At the r2SCAN, from the Fermi surface level, rhombohedral SbTe4 (R-3m, no. 166) shows an average plasma frequency (r2SCAN) of 6.20 eV.
At the r2SCAN, from the Fermi surface level, rhombohedral As3Te4 (R-3m, no. 166) shows an average plasma frequency (r2SCAN) of 6.72 eV.
At the r2SCAN, from the Fermi surface level, hexagonal Ag2Ti (P6/mmm, no. 191) shows an average plasma frequency (r2SCAN) of 4.77 eV.